DFT results

Crystal & Case & Method & Shortest Cu–Cu bond length [Å] & Cu-Cu bond length (max) [Å] & Interatomic distance of the Cu-N bond (substrate to adsorbate) [Å] \\
\hline
bare Cu(111) surface & surface Cu atom (bonded to 9 Cu, and to N of the adsorbate; 0.3 Å above the adsorbate-free surface's top heavy atom) beside intact adsorbed SiMe3(NMe2), coverage 1.14 per nm² & r2SCAN+rVV10 & 2.53 & 2.68 & 2.32 \\